Formula & Case & Theory & Remark & ΔE$_{tot}$ w.r.t. the rutile-type phase [meV per formula unit] \\
\hline
baddeleyite-type TiO2 with 3 Zr for Ti in 8 formula units & one quasi-random cell, stress-free & r2SCAN+rVV10 & not checked against measurements; these methods wrongly put other TiO2 phases below rutile; the baddeleyite-type cell's phonons weren't tested & -34.2 \\